Calculated properties

Co2NiIn3 (space group P4/mmm) | PET-OMat-S (machine-learned potential) | elastic constant C44 65.85 GPa | Poisson's ratio (Hill average) 0.350 | longitudinal speed of sound in a polycrystal 4.221 km/s | transverse speed of sound in a polycrystal 2.027 km/s | elastic Debye temperature 272.7 K
Ag8Cd (space group I4/mmm) | MACE-MPA-0 (machine-learned potential) | elastic constant C44 38.98 GPa | Poisson's ratio (Hill average) 0.358 | longitudinal speed of sound in a polycrystal 3.357 km/s | transverse speed of sound in a polycrystal 1.579 km/s | elastic Debye temperature 200.7 K